Simulation summary

r2SCAN+rVV10 run on Sr4PdCd3 in P4/mmm finished: modulus of rigidity (G) = 15 GPa, Young modulus = 40 GPa
r²SCAN run on pyrite-type CdO₂ finished: modulus of rigidity (G) = 39 GPa, Young modulus = 107 GPa
r²SCAN run on PdAsS in P2₁3 finished: modulus of rigidity (G) = 42 GPa, Young modulus = 111 GPa
r2SCAN+rVV10 run on Sc2TiN3 in P-3m1 finished: modulus of rigidity (G) = 190 GPa, Young modulus = 452 GPa